Calculated properties

GGA-PBEsol gives the (010) surface of CuAl2 (space group Cmmm) (5.8 Å film) an avg. NN distance rNN of 2.629 Å, a height difference between the highest and lowest nuclei in the film of 4.237 Å and a min. internuclear distance of 2.565 Å.

LDA+U predicts that a Fe substitutional on Ni in theophrastite (H2NiO2) (1/9 substitution) has a total magnetization of the cell of 20 μ_B and a largest local spin magnetic moment μ_spin of 3.659 μ_B.

GGA-PBEsol gives ordered TaW1.5Mo0.5 (space group #35) a calculated E_gap of 0.0 eV.

GGA-PBEsol gives a Mg substitutional on Cr in CrNaSe2 (space group #166) (doped with 25% magnesium) (remark: doubtful: the moment doesn't fit the electron count, so bands are partly filled on this k-mesh) a total magnetization of the cell of 8.249 μ_B and a largest local spin magnetic moment μ_spin of 2.866 μ_B.